transition-state theory on r2SCAN+rVV10 run on methylated amorphous SiO2 with 2.8 Si-CH3/nm² and 1.4 OH/nm² (model of SiOCH), reaction O-H* + Ru(EtCp)2 → O-Ru(EtCp)* + EtCpH (Ru(EtCp)2 = bis(ethylcyclopentadienyl)ruthenium) at a full inhibitor layer of 1,3-diisopropylimidazol-2-ylidene (bound by IiPr + H* → C9H17N2*; 0.7 per nm²), 1.45 nm² cell, gas at 10 Pa (remark: not checked against measurements; one patch of a glass that a learned potential made; the slab may have a lower form; with estimated vibrations) finished: decadic logarithm of the rate constant for release of the gaseous product from the surface in s⁻¹ at 250 °C = 6.8, decadic logarithm of the reaction probability per incident molecule at 250 °C = -25.9
transition-state theory on r2SCAN+rVV10 run on amorphous TiO2 surface bearing 4.1 OH groups per nm², reaction O-H* + MoO2Cl2 → O-MoO2Cl* + HCl at a full inhibitor layer of bis(dimethylamino)dimethylsilane (bound by SiMe2(NMe2)2 + H* → SiC4H12N* + C2H7N; 2.0 per nm²), less one molecule per cell,, 1.46 nm² cell, gas at 10 Pa (remark: not checked against measurements; one patch of a glass that a learned potential made; with estimated vibrations) finished: decadic logarithm of the rate constant for release of the gaseous product from the surface in s⁻¹ at 400 °C = 12.7, decadic logarithm of the reaction probability per incident molecule at 400 °C = -2.8
transition-state theory on r2SCAN+rVV10 run on pristine TiN(100), reaction C6H6N* + H2 → aniline + H* at a full inhibitor layer of aniline (bound by aniline → C6H6N* + ½ H2; 4.5 per nm²), 1.78 nm² cell, gas at 10 Pa (remark: this method missed its lab check on layers' densities and losses) finished: decadic logarithm of the rate constant for release of the gaseous product from the surface in s⁻¹ at 250 °C = 3.4, decadic logarithm of the reaction probability per incident molecule at 250 °C = -13.7
transition-state theory on optB88-vdW//r2SCAN+rVV10 run on amorphous HfO2 surface bearing 6.7 OH groups per nm², reaction O-H* + Ru(EtCp)2 → O-Ru(EtCp)* + EtCpH (Ru(EtCp)2 = bis(ethylcyclopentadienyl)ruthenium) at a full inhibitor layer of butanethiol (bound by BuSH + OH* → C4H9S* + H2O; 3.3 per nm²), 1.19 nm² cell, gas at 10 Pa (remark: not checked against measurements; one patch of a glass that a learned potential made; the separated products may be too high; with estimated vibrations) finished: decadic logarithm of the rate constant for release of the gaseous product from the surface in s⁻¹ at 250 °C = 12.9
transition-state theory on optB88-vdW//r2SCAN+rVV10 run on bare (110) face of tungsten, reaction [C2H5O]* + Mo(NtBu)2(NMe2)2 → NMe2* + [C2H5O]Mo(NtBu)2(NMe2) (Mo(NtBu)2(NMe2)2 = bis(tert-butylimido)bis(dimethylamido)molybdenum) at a full inhibitor layer of ethanol (bound by EtOH → C2H5O* + ½ H2; 6.7 per nm²), 1.48 nm² cell, gas at 10 Pa (remark: not checked against measurements; the separated products may be too high; with estimated vibrations) finished: decadic logarithm of the rate constant for release of the gaseous product from the surface in s⁻¹ at 250 °C = 12.6
transition-state theory on HSE06-D3(BJ)//r2SCAN+rVV10 run on hydrogen-terminated silicon (110) surface with one H atom on each topmost Si, reaction Si-H* + SiCl4 → Si-Cl* + SiHCl3, 1.25 nm² cell, gas at 10 Pa (remark: not checked against measurements) finished: decadic logarithm of the rate constant for release of the gaseous product from the surface in s⁻¹ at 250 °C = 13.0
transition-state theory on optB88-vdW//r2SCAN+rVV10 run on amorphous Al2O3 with 7.2 OH per nm², reaction O-H* + SiMe2(tBu)(NMe2) → O-SiMe2(tBu)* + HNMe2 (SiMe2(tBu)(NMe2) = (tert-butyl)(dimethylamino)dimethylsilane), 1.11 nm² cell, gas at 10 Pa (remark: not checked against measurements; one patch of a glass that a learned potential made; the slab has a lower form) finished: decadic logarithm of the rate constant for release of the gaseous product from the surface in s⁻¹ at 250 °C = 12.5
transition-state theory on r2SCAN+rVV10 run on amorphous Si3N4 with 4.3 NH2 and 4.3 NH per nm², carrying the product of Mo(CO)6 → Mo(CO)5* + CO, reaction Mo(CO)5* + H2 → Mo(CO)5(H2) (which leaves the surface), 1.16 nm² cell, gas at 10 Pa (remark: not checked against measurements; its edge-sharing tetrahedra may be unusually reactive; one patch of a glass that a learned potential made; the slab has a lower form) finished: decadic logarithm of the rate constant for release of the gaseous product from the surface in s⁻¹ at 250 °C = 12.9, decadic logarithm of the reaction probability per incident molecule at 250 °C = -10.6
transition-state theory on r2SCAN+rVV10 run on Cu2O(100) model of the Cu native oxide, with 5.6 bridging OH sites per nm², reaction Ru(tmm)(CO)3 → Ru(tmm)(CO)2* + CO (Ru(tmm)(CO)3 = tricarbonyl(trimethylenemethane)ruthenium) at a full inhibitor layer of 3-hexyne (bound by hexyne + H* → C6H11*; 2.8 per nm²), less one molecule per cell,, 1.43 nm² cell, gas at 10 Pa (remark: not checked against measurements; with estimated vibrations) finished: decadic logarithm of the rate constant for release of the gaseous product from the surface in s⁻¹ at 250 °C = 9.4, decadic logarithm of the reaction probability per incident molecule at 250 °C = -15.2
transition-state theory on HSE06-D3(BJ)//r2SCAN+rVV10 run on Si0.5Ge0.5(100)-(2×1), with one H on each dimer atom, reaction Ge-H* + GeH4 → Ge-GeH3* + H2, 1.22 nm² cell, gas at 10 Pa (remark: not checked against measurements; one random arrangement of the alloy) finished: decadic logarithm of the rate constant for release of the gaseous product from the surface in s⁻¹ at 250 °C = 10.9
transition-state theory on r2SCAN+rVV10 run on amorphous Ta2O5 surface bearing 4.7 OH groups per nm², reaction C3H9OSi* + H* → C3H10OSi at a full inhibitor layer of (dimethylamino)trimethylsilane (bound by SiMe3(NMe2) + H* → SiC3H9* + C2H7N; 3.9 per nm²), 1.27 nm² cell (remark: this method missed its lab check on layers' densities and losses; one patch of a glass that a learned potential made; the slab has a lower form) finished: decadic logarithm of the rate constant for release of the gaseous product from the surface in s⁻¹ at 250 °C = 11.2
transition-state theory on optB88-vdW//r2SCAN+rVV10 run on bare (0001) face of ruthenium, reaction C4H9S* → C4H8 + SH* at a full inhibitor layer of butanethiol (bound by BuSH → C4H9S* + ½ H2; 5.7 per nm²), 1.57 nm² cell (remark: r2SCAN+rVV10 missed its lab check on layers' densities and losses; the product isn't quite the equation's; with estimated vibrations) finished: decadic logarithm of the rate constant for release of the gaseous product from the surface in s⁻¹ at 250 °C = 10.9